With DFT-PBEsol, we obtain for an anatase TiO₂/HfO₂ (100) superlattice (3 and 1 cation planes in turn, stress-free, space group P21/m, the ideal anatase cell's axes, single domain at 0 K and fixed strain) (remark: the same calculation in r2SCAN+rVV10 missed its lab check) a directionally averaged static relative permittivity ε_r of 64.4, an ε_⊥(ω = 0) normal to the layers of 93.2, a static k-value in the a direction of 93.1, a b-axis static k value of 73.7 and a zero-frequency relative permittivity for E ∥ c of 26.5.
Calculations on tetragonal (P42/nmc) HfO₂:La,H with La at a cation-site fraction of 3.12% and H at an anion-site fraction of 1.56% (stress-free, Hf₃₁LaO₆₃H SQS supercell, one configuration) with DFT-r2SCAN (remark: the same calculation in r2SCAN+rVV10 missed its lab check; the tetragonal cell is distorted, and is tetragonal only on average; the cell is held, and may deform if free; linear only in small fields; functionals disagree widely) yield a mean static k value at fixed strain of 168.6, a smallest principal component of the clamped static dielectric tensor of 18.5, an intermediate principal value of the clamped static dielectric tensor of 95.0 and a maximum principal value of the clamped static dielectric tensor (constant strain) of 392.3.
With DFT-HSE06, we obtain for polar orthorhombic (Pca21) HfO2 with Al on 3.12% of the cation sites and H on 1.56% of the anion sites (stress-free, one quasi-random Hf31AlO63H cell) a mean static k value at fixed strain of 20.9, a static dielectric constant for E ∥ a (long axis), clamped cell of 18.3, a static dielectric constant along b at fixed strain of 22.7 and a static dielectric constant parallel to the polarization axis c at constant strain of 21.8.
With r2SCAN+rVV10 with PBEsol's Born charges and ε∞, we obtain for anatase TiO2 with 1 Gd for Ti and 1 Ta for Ti in 16 formula units (lowest arrangement found, stress-free, space group P1, the ideal anatase cell's axes a ≤ b, single domain at 0 K and fixed strain) (remark: this method missed its lab check; the cell is polar, so this may be a frozen ferroelectric's response) a directionally averaged static relative permittivity ε_r of 45.7, a static k-value in the a direction of 51.5, a b-axis static k value of 56.1 and a zero-frequency relative permittivity for E ∥ c of 29.5.
Calculations on perovskite SrZrO3 with 1 Na for Sr and 1 F for O in 8 formula units (lowest arrangement found, stress-free, space group Pm, pseudocubic axes a ≤ b ≤ c, single domain at 0 K and fixed strain) with DFT (LDA) (remark: the same calculation in r2SCAN+rVV10 missed its lab check; the cell is polar, so this may be a frozen ferroelectric's response) yield a directionally averaged static relative permittivity ε_r of 31.2, a static k-value in the a direction of 32.8, a b-axis static k value of 29.9 and a zero-frequency relative permittivity for E ∥ c of 30.9.
Calculations on a (111) rs-MgO/rs-ZnO SL (period of 1 + 1 cation planes, relaxed to zero stress, R3̄m, pseudocubic frame with a ≤ b ≤ c, mechanically clamped single-domain response at 0 K) with DFT (LDA) (remark: not checked against measurements; r2SCAN+rVV10 misses the rise in permittivity seen in real (Be,Mg)O films) yield a directionally averaged static relative permittivity ε_r of 15.3, an ε_⊥(ω = 0) normal to the layers of 13.6, a static k-value in the a direction of 15.3, a b-axis static k value of 15.3 and a zero-frequency relative permittivity for E ∥ c of 15.3.
Calculations on BaZrO₃ perovskite with 2 Y on Zr sites and 1 oxygen vacancy per 8 f.u. (lowest-total-energy arrangement found, relaxed lattice and positions, Pmm2, c ≥ b ≥ a pseudocubic, uniform single domain at 0 K, cell held fixed) with DFT (LDA) (remark: the same calculation in r2SCAN+rVV10 missed its lab check; the cell is polar, so this may be a frozen ferroelectric's response) yield a directionally averaged static relative permittivity ε_r of 38.7, a static k-value in the a direction of 43.5, a b-axis static k value of 37.7 and a zero-frequency relative permittivity for E ∥ c of 35.0.
With r2SCAN+rVV10 with PBEsol's Born charges and ε∞, we obtain for perovskite BaTiO3 with 4 Sr for Ba and 4 Zr for Ti in 8 formula units (one quasi-random cell, stress-free, space group P1, pseudocubic axes a ≤ b ≤ c, single domain at 0 K and fixed strain) (remark: this method missed its lab check; the cell is polar, so this may be a frozen ferroelectric's response) a directionally averaged static relative permittivity ε_r of 60.9, a static k-value in the a direction of 63.1, a b-axis static k value of 62.8 and a zero-frequency relative permittivity for E ∥ c of 56.7.
With DFT-PBEsol, we obtain for P42/nmc tetragonal ZrO₂ containing 6.25% yttrium and 3.12% tungsten on the metal sites (stress-free, Zr₂₉Y₂WO₆₄ SQS supercell, one configuration) (remark: the same calculation in r2SCAN+rVV10 missed its lab check) a mean static k value at fixed strain of 42.9, a smallest principal component of the clamped static dielectric tensor of 22.8, an intermediate principal value of the clamped static dielectric tensor of 52.1 and a maximum principal value of the clamped static dielectric tensor (constant strain) of 53.9.
With DFT-HSE06, we obtain for polar orthorhombic Hf₀.₅Zr₀.₅O₂ (space group Pca2_1) with 6.25% of the cations replaced by Sc and 3.12% of the anions replaced by Cl (stress-free, Hf₁₅Zr₁₅Sc₂O₆₂Cl₂ SQS supercell, one configuration) a mean static k value at fixed strain of 23.8, a static dielectric constant for E ∥ a (long axis), clamped cell of 20.5, a static dielectric constant along b at fixed strain of 24.9 and a static dielectric constant parallel to the polarization axis c at constant strain of 25.9.
Calculations on Hf₀.₅Zr₀.₅O₂:(Ba,W) in the polar Pca2₁ phase, on 6.25% and 6.25% of cation sites respectively (stress-free, Hf₁₄Zr₁₄Ba₂W₂O₆₄ SQS supercell, one configuration) with DFT-PBEsol yield a mean static k value at fixed strain of 29.7, a static dielectric constant for E ∥ a (long axis), clamped cell of 24.6, a static dielectric constant along b at fixed strain of 34.3 and a static dielectric constant parallel to the polarization axis c at constant strain of 30.1.
Calculations on tetragonal (P42/nmc) Hf₀.₇₅Zr₀.₂₅O₂:Sc with Sc at a cation-site fraction of 12.5% and compensating V_O at an O-site fraction of 3.12% (stress-free, Hf₂₁Zr₇Sc₄O₆₂ SQS supercell, one configuration) with DFT-HSE06 (remark: the same calculation in r2SCAN+rVV10 missed its lab check; the tetragonal cell is distorted, and is tetragonal only on average) yield a mean static k value at fixed strain of 32.2, a smallest principal component of the clamped static dielectric tensor of 20.8, an intermediate principal value of the clamped static dielectric tensor of 31.7 and a maximum principal value of the clamped static dielectric tensor (constant strain) of 43.9.
With DFT-r2SCAN, we obtain for Hf₀.₅Zr₀.₅O₂:(Y,W) in the polar Pca2₁ phase, on 6.25% and 3.12% of cation sites respectively (stress-free, Zr₁₅Hf₁₄Y₂WO₆₄ SQS supercell, one configuration) a mean static k value at fixed strain of 24.7, a static dielectric constant for E ∥ a (long axis), clamped cell of 21.2, a static dielectric constant along b at fixed strain of 27.2 and a static dielectric constant parallel to the polarization axis c at constant strain of 25.7.
With DFT-PBEsol, we obtain for tetragonal (P42/nmc) ZrO2 with Ca on 6.25% of the cation sites and compensating vacancies on 3.12% of the O sites (clamped to the polar phase's (111) plane at 0% biaxial strain, in its own lowest orientation, one quasi-random Zr30Ca2O62 cell) (remark: the same calculation in r2SCAN+rVV10 missed its lab check) a mean static k value at fixed strain of 44.8, a static κ normal to the film at fixed strain, fourfold axis about 55° off the film normal of 39.7, a smallest principal component of the clamped static dielectric tensor of 24.9, an intermediate principal value of the clamped static dielectric tensor of 42.4 and a maximum principal value of the clamped static dielectric tensor (constant strain) of 67.1.
With r2SCAN+rVV10, we obtain for Hf₀.₅Zr₀.₅O₂:(Y,Mo) in the polar Pca2₁ phase, on 12.5% and 6.25% of cation sites respectively (stress-free, Hf₁₃Zr₁₃Y₄Mo₂O₆₄ SQS supercell, one configuration) a mean static k value at fixed strain of 24.7, a static dielectric constant for E ∥ a (long axis), clamped cell of 20.2, a static dielectric constant along b at fixed strain of 27.0 and a static dielectric constant parallel to the polarization axis c at constant strain of 26.9.
Calculations on vacancy-compensated Zn-doped Hf₀.₅Zr₀.₅O₂ (monoclinic, P21/c) with 3.12% Zn on cation sites and 1.56% vacancies on O sites (polar-phase (111) in-plane lattice, ε_∥ = +2%, this phase in its lowest-energy epitaxial orientation, single quasirandom Zr₁₆Hf₁₅ZnO₆₃ supercell) with DFT (LDA) (remark: not checked against measurements) yield a mean static k value at fixed strain of 19.7, an out-of-plane static dielectric constant (constant strain, long axis ~55° and twofold axis ~55° from the film normal, normal inside the obtuse angle) of 20.6, an ε_∞ (mean) of 5.27, a smallest principal component of the clamped static dielectric tensor of 17.0, an intermediate principal value of the clamped static dielectric tensor of 20.5 and a maximum principal value of the clamped static dielectric tensor (constant strain) of 21.5.
With r2SCAN+rVV10, we obtain for monoclinic ZrO₂, space group P21/c, with Si on 3.12% and Ti on 3.12% of cation sites (stress-free, Zr₃₀SiTiO₆₄ SQS supercell, one configuration) a mean static k value at fixed strain of 20.1, a smallest principal component of the clamped static dielectric tensor of 16.4, an intermediate principal value of the clamped static dielectric tensor of 20.6 and a maximum principal value of the clamped static dielectric tensor (constant strain) of 23.2.
With DFT (LDA), we obtain for anatase TiO₂ co-doped with 1 Nd substituting for Ti and 1 interstitial H per 16 formula units (lowest-energy arrangement found, stress-free, space group Pm, axes of the ideal anatase cell with a ≤ b, single domain at 0 K, clamped strain) (remark: the same calculation in r2SCAN+rVV10 missed its lab check) a directionally averaged static relative permittivity ε_r of 38.2, a static k-value in the a direction of 42.8, a b-axis static k value of 46.9 and a zero-frequency relative permittivity for E ∥ c of 24.9.
With DFT-PBEsol, we obtain for perovskite (BaTiO₃)_8 containing 1 Ba-site Ca and 1 Ti-site Hf (one SQS supercell relaxed to zero stress, R3m symmetry, a_pc ≤ b_pc ≤ c_pc, monodomain, fixed-strain response at T = 0 K) (remark: the same calculation in r2SCAN+rVV10 missed its lab check; the cell is polar, so this may be a frozen ferroelectric's response) a directionally averaged static relative permittivity ε_r of 58.8, a static k-value in the a direction of 58.8, a b-axis static k value of 58.8 and a zero-frequency relative permittivity for E ∥ c of 58.8.
Calculations on ZrO₂:(Ge,Ce) in the polar Pca2₁ phase, on 3.12% and 3.12% of cation sites respectively (stress-free, Zr₃₀GeCeO₆₄ SQS supercell, one configuration) with DFT (LDA) yield a mean static k value at fixed strain of 25.5, a static dielectric constant for E ∥ a (long axis), clamped cell of 21.4, a static dielectric constant along b at fixed strain of 27.3 and a static dielectric constant parallel to the polarization axis c at constant strain of 27.7.
With DFT (LDA), we obtain for Al,Gd-codoped m-HfO₂ (P21/c), 6.25% Al and 6.25% Gd per cation site, compensating V_O on 3.12% of O sites (stress-free, Hf₂₈Al₂Gd₂O₆₂ SQS supercell, one configuration) a mean static k value at fixed strain of 17.5, a smallest principal component of the clamped static dielectric tensor of 15.6, an intermediate principal value of the clamped static dielectric tensor of 17.5 and a maximum principal value of the clamped static dielectric tensor (constant strain) of 19.3.
Calculations on Si-doped t-Hf₀.₇₅Zr₀.₂₅O₂ (P42/nmc, 6.25% Si on cation sites) (stress-free, Hf₂₃Zr₇Si₂O₆₄ SQS supercell, one configuration) with DFT-HSE06 (remark: the same calculation in r2SCAN+rVV10 missed its lab check; the tetragonal cell is distorted, and is tetragonal only on average; the cell is held, and may deform if free) yield a mean static k value at fixed strain of 39.3, a smallest principal component of the clamped static dielectric tensor of 19.9, an intermediate principal value of the clamped static dielectric tensor of 42.0 and a maximum principal value of the clamped static dielectric tensor (constant strain) of 56.0.
Calculations on gadolinium- and silicon-doped Pca2_1 Hf₀.₅Zr₀.₅O₂ with the two dopants on 6.25% and 3.12% of the cation sites respectively and 1.56% of the O sites vacant for charge compensation (stress-free, Zr₁₅Hf₁₄Gd₂SiO₆₃ SQS supercell, one configuration) with DFT-r2SCAN yield a mean static k value at fixed strain of 25.0, a static dielectric constant for E ∥ a (long axis), clamped cell of 20.9, a static dielectric constant along b at fixed strain of 26.6 and a static dielectric constant parallel to the polarization axis c at constant strain of 27.5.
With DFT (LDA), we obtain for polar orthorhombic (Pca21) Hf₀.₅Zr₀.₅O₂ with Se on 6.25% of the anion sites (stress-free, Hf₁₆Zr₁₆O₆₀Se₄ SQS supercell, one configuration) a mean static k value at fixed strain of 26.6, a static dielectric constant for E ∥ a (long axis), clamped cell of 23.1, a static dielectric constant along b at fixed strain of 26.2 and a static dielectric constant parallel to the polarization axis c at constant strain of 30.5.
With DFT-PBEsol, we obtain for perovskite BaTiO₃:K,Ta with 2 K_Ba and 2 Ta_Ti per 8 formula units (one SQS configuration, stress-free cell, SG Cm, axes ordered a ≤ b ≤ c (pseudocubic), single domain, 0 K, fixed strain) (remark: the same calculation in r2SCAN+rVV10 missed its lab check; the cell is polar, so this may be a frozen ferroelectric's response) a directionally averaged static relative permittivity ε_r of 62.7, a static k-value in the a direction of 74.5, a b-axis static k value of 74.5 and a zero-frequency relative permittivity for E ∥ c of 39.3.
Calculations on monoclinic (P21/c) Hf0.25Zr0.75O2 with Ga on 12.5% of the cation sites and compensating vacancies on 3.12% of the O sites (stress-free, one quasi-random Zr21Hf7Ga4O62 cell) with DFT-HSE06 yield a mean static k value at fixed strain of 18.2, a smallest principal component of the clamped static dielectric tensor of 16.2, an intermediate principal value of the clamped static dielectric tensor of 18.3 and a maximum principal value of the clamped static dielectric tensor (constant strain) of 20.2.
With r2SCAN+rVV10, we obtain for vacancy-compensated Ho-doped HfO₂ (monoclinic, P21/c) with 18.8% Ho on cation sites and 4.69% vacancies on O sites (stress-free, Hf₂₆Ho₆O₆₁ SQS supercell, one configuration) a mean static k value at fixed strain of 16.6, a smallest principal component of the clamped static dielectric tensor of 14.8, an intermediate principal value of the clamped static dielectric tensor of 17.1 and a maximum principal value of the clamped static dielectric tensor (constant strain) of 18.0.
Calculations on perovskite-structured NaTaO₃ (epitaxial (001) film, +2% misfit strain, single-domain P1 phase, pseudocubic frame with a ≤ b, at 0 K and constant strain) with r2SCAN+rVV10 with PBEsol's Born charges and ε∞ (remark: this method missed its lab check; the cell is polar, so this may be a frozen ferroelectric's response; its force constants are noisier than usual; the soft mode is very sensitive to the pseudopotentials) yield a directionally averaged static relative permittivity ε_r of 316, a through-thickness static relative permittivity of 70.3, a static k-value in the a direction of 129, a b-axis static k value of 750 and a zero-frequency relative permittivity for E ∥ c of 70.4.
Calculations on rutile TiO2 with 2 Sc for Ti and 1 O vacancy in 24 formula units (lowest arrangement found, stress-free, space group P1, the ideal rutile cell's axes a ≤ b, single domain at 0 K and fixed strain) with DFT-PBEsol (remark: the same calculation in r2SCAN+rVV10 missed its lab check; a very soft mode makes the permittivity uncertain along one axis; the cell is polar, so this may be a frozen ferroelectric's response; undoped rutile TiO2 comes out much too soft) yield a directionally averaged static relative permittivity ε_r of 409, a static k-value in the a direction of 209, a b-axis static k value of 195 and a zero-frequency relative permittivity for E ∥ c of 820.
Calculations on P42/nmc tetragonal ZrO₂ containing 6.25% magnesium and 6.25% molybdenum on the metal sites (stress-free, Zr₂₈Mg₂Mo₂O₆₄ SQS supercell, one configuration) with r2SCAN+rVV10 (remark: this method missed its lab check; the tetragonal cell is distorted, and is tetragonal only on average; the cell is held, and may deform if free) yield a mean static k value at fixed strain of 40.2, a smallest principal component of the clamped static dielectric tensor of 21.1, an intermediate principal value of the clamped static dielectric tensor of 44.8 and a maximum principal value of the clamped static dielectric tensor (constant strain) of 54.5.
With DFT (LDA), we obtain for vacancy-compensated Tm-doped ZrO₂ (monoclinic, P21/c) with 6.25% Tm on cation sites and 1.56% vacancies on O sites (stress-free, Zr₃₀Tm₂O₆₃ SQS supercell, one configuration) a mean static k value at fixed strain of 19.1, a smallest principal component of the clamped static dielectric tensor of 15.8, an intermediate principal value of the clamped static dielectric tensor of 19.9 and a maximum principal value of the clamped static dielectric tensor (constant strain) of 21.5.
With r2SCAN+rVV10, we obtain for HfO₂:(Ba,W) in the polar Pca2₁ phase, on 3.12% and 3.12% of cation sites respectively (stress-free, Hf₃₀BaWO₆₄ SQS supercell, one configuration) a mean static k value at fixed strain of 23.1, a static dielectric constant for E ∥ a (long axis), clamped cell of 20.4, a static dielectric constant along b at fixed strain of 25.4 and a static dielectric constant parallel to the polarization axis c at constant strain of 23.5.